Computed values

At the rev-vdW-DF2 level, the reaction Ru(EtCp)2* → Ru(cyclo[C(CHCH3)CHCHCHCH])(EtCp)* + H* on Al-terminated RuAl(100) precovered with 13.6 H per nm² (1.61 nm² cell) (remark: this method missed its lab check on clean surfaces' barriers; any barrier to entering the layer is left out) shows a transition-state energy referenced to the vapour-phase reactant of -0.47 eV.